DFT results

r²SCAN+rVV10 predicts that the etch step (*Ge)GeF3 + F2(g) → *GeF + GeF4(g) (F2 breaking the last Ge-Ge back bond; once the site has reacted with 2 HF) on (111)-oriented germanium in which every top surface atom carries one H atom (1.25 nm² cell) (remark: may include the relief of strain in an etched pit) has a d(Ge–F) of the new bond in the product of 1.79 angstrom.